Simulation summary

DFT-PBEsol predicts that a neutral Cr-on-As antisite in LaCrAsS [P4/nmm] (32-atom cell) has an electronic DOS in a window of about ±0.4 eV centered on the Fermi energy of 0.377 states/eV per atom, a net μ_spin per cell of 0.000 μB and a largest local spin magnetic moment μ_spin of 2.839 μB. DFT-PBE predicts that LuInAl2O6 [R3, No. 146] has a hole effective mass (harmonic mean over directions) of 2.266 m0. WC predicts that Li4SrN2 [I4_1/amd, No. 141] (remark: without LO-TO splitting) has a highest-frequency Γ mode without LO–TO splitting of 748 1/cm. r²SCAN+rVV10 gives Mg6CuSb [Amm2, No. 38] an electronic DOS in a window of about ±0.4 eV centered on the Fermi energy of 0.309 states/eV per atom. DFT-PBE predicts that the (001) face of aluminum tantalate [C2/m, No. 12] (18.6 Å film) has an electron affinity (EA) of 3.0 eV. DFT-r2SCAN gives a vanadium-on-silicon substitution (site 2 of 2) in kyanite (Al2SiO5) [P-1, No. 2] (1 in 4) a lattice parameter along the a axis of 5.586 Å, a b lattice parameter of 7.170 Å, a lattice parameter c of 7.916 Å, a mean distance between the dopant and its 4 nearest neighbours of 1.780 Å and a volume change per atom of 2.048 %. DFT-PBEsol predicts that Al5InAs5P [Cm, No. 8] (remark: doubtful) has a CBM effective mass of 0.32 m0. PET-OMat-S (machine-learned potential) gives potassium tetrabromopalladate(II) [P4/mmm, No. 123] a heat of formation of -1.3 eV/atom. When it is measured, the formation enthalpy is -938.1 kJ/mol, or -1.389 eV/atom (298 K). DFT-PBE gives the (11-20) face of PtSeTe [P3m1, No. 156] (3.9 Å film) (remark: doubtful: it includes the strain energy of another functional's geometry) a γ_surf of 0.6 J m-2. rev-vdW-DF2 predicts that a freestanding sheet of aluminum monoselenide [C2/m, No. 12] (2 layers) has an IP of 5.2 eV. BLYP predicts that a neutral phosphorus vacancy in chalcopyrite-type zinc germanium phosphide (32-atom cell) (remark: doubtful: the moment doesn't fit the electron count, so bands are partly filled on this k-mesh) has a net μ_spin per cell of 0.529 μB and a largest local spin magnetic moment μ_spin of 0.087 μB. HSE06@PBE predicts that the (11-20) face of Ca2SbCl [P3m1, No. 156] (9.2 Å film) has a calculated E_g^dir of 1.895 eV. LDA (VWN) gives A15 trichromium silicide an electronic DOS in a window of about ±0.4 eV centered on the Fermi energy of 0.678 states/eV per atom. DFT-HSE06 predicts that the (100) surface of ThOS [P4/nmm] (5.9 Å film) has an electron affinity (EA) of 2.4 eV. DFT-r2SCAN gives the (010) face of Ge2SeTe [Cm, No. 8] (6.1 Å film) a γ_surf of 0.4 J m-2. DFT (LDA) predicts that the (10-10) face of wurtzite magnesium telluride (4.0 Å film) has an electron affinity (EA) of 3.2 eV. PBE+D3(BJ) gives a freestanding sheet of 1T-hafnium disulfide (4 layers) a CBM effective mass of 0.44 m0. DFT-r2SCAN predicts that the (11-20) face of PtCoO2 delafossite (7.0 Å film) has an electronic DOS in a window of about ±0.2 eV centered on the Fermi energy of 0.389 states/eV per atom. DFT-PBEsol predicts that an oxygen-on-nitrogen substitution (site 2 of 3) in Ti7CN6 [R-3m, No. 166] (5.56% O) has an electronic DOS in a window of about ±0.4 eV centered on the Fermi energy of 0.380 states/eV per atom. DFT-r2SCAN gives a sheet of Sn3Ge5S3Se5 [Pm] (2 layers) (remark: doubtful) an IP of 4.8 eV. DFT-PBEsol gives hafnium titanate [C2/m, No. 12] a lattice parameter along the a axis of 10.77 Å, a b lattice parameter of 3.885 Å and a lattice parameter c of 7.754 Å. DFT-r2SCAN predicts that the (100) surface of Mo3Ag2 [C2/m] (13.6 Å film) has a γ_surf of 2.6 J m-2. DFT-PBEsol predicts that a mercury-on-gallium substitution in Al2GaNP2 [P3m1, No. 156] (1 in 4) has a lattice parameter along the a axis of 3.652 Å, a lattice parameter c of 9.098 Å, a mean distance between the dopant and its 4 nearest neighbours of 2.444 Å and a volume change per atom of 1.881 %. DFT (LDA) gives a substitutional iodine atom in trigonal tellurium (1 in 27) (remark: doubtful: it includes the strain energy of another functional's geometry) an energy of substitution of -0.3 eV.